adsorbed SiF2I2 on Si-terminated tetragonal MoSi2(112) was studied in RPBE//rev-vdW-DF2 (remark: the same calculation in rev-vdW-DF2 missed its lab check), where its surface binding energy of the adsorbate, E_b (negative if bound) equals 0.26 eV and its ΔE_f [HF(g)/SiH4(g)/HI(g)/H2(g) reference] equals -3.11 eV.

Within r2SCAN+rVV10//rev-vdW-DF2, C6H6 adsorbed on Si-terminated C54-TiSi2(111) (remark: the same calculation in rev-vdW-DF2 missed its lab check) is found to have a surface binding energy of the adsorbate, E_b (negative if bound) of -0.49 eV and an energy of formation from CH4(g) and H2(g) of 6.78 eV.

CoCp2 adsorbed on dried amorphous SiO2, with strained, exposed Si and 1.4 free OH per nm² (coverage 0.69 per nm², intact) was studied in rev-vdW-DF2//r2SCAN+rVV10 (remark: the same calculation in r2SCAN+rVV10 missed its lab check; one small patch, and a learned potential made the glass; the surface is metastable, as it has a lower form), where its adsorption energy, negative when adsorption is favourable equals -0.95 eV.

SiMe4 adsorbed on bare Ge(100), with buckled dimers (p(2×2)) (associative (non-dissociative) adsorption at 0.78 nm⁻²) was studied in rev-vdW-DF2//r2SCAN+rVV10 (remark: the same calculation in r2SCAN+rVV10 missed its lab check), where its adsorption energy, negative when adsorption is favourable equals -0.42 eV.